{"formula": "LaTiGe3", "sg": "P63/mmc", "case": "neutral B interstitial, 30-atom cell, from the pure elements", "xc": "r²SCAN", "defect formation energy [eV]": 2.71}
{"formula": "trigonal Mn2 O6 Ti1", "sg": "P-31m", "case": "(10-10) facet, 8.3 Å thick film", "xc": "r2SCAN+rVV10", "remark": "not the ground state; doubtful: it includes the strain energy of another functional's geometry", "surface energy [J/m²]": 2.24}
{"formula": "orthorhombic ordered Co2Si0.5Ge0.5", "sg": "Pmn21", "xc": "r²SCAN", "remark": "doubtful", "energy of mixing from Co2Si and Co2Ge in the Pnma structure [meV/atom]": 9.778}
{"formula": "Mo2WZrS6Te2", "sg": "Cm", "xc": "rVV10", "energy of formation [eV per atom]": -0.82}
{"formula": "cubic Ca1 Sn1 Sr1", "sg": "F-43m", "xc": "SCAN", "remark": "doubtful: it includes the strain energy of another functional's geometry", "energy of formation [eV per atom]": -0.70}
{"formula": "GeSi3C3Sn", "sg": "C2", "case": "N substituting for C (site 4 of 4), 1 in 12", "xc": "r2SCAN+rVV10", "computed widest gap near the Fermi level [eV]": 0.262, "computed gap between filled and empty levels [eV]": 0.000}
{"formula": "tetragonal ordered Ba0.5Ca0.5", "sg": "P4/nmm", "case": "(110) facet, 9.9 Å thick film", "xc": "r²SCAN", "mean distance to the nearest neighbour [Å]": 3.890, "distance between the film's outermost nuclei [Å]": 7.037, "shortest distance between two atoms [Å]": 3.731}
{"formula": "tetragonal Ir3 Sc2 Y1", "sg": "P4/mmm", "case": "(110) facet, 4.6 Å thick film", "xc": "GGA-PBEsol", "surface energy [J/m²]": 1.66}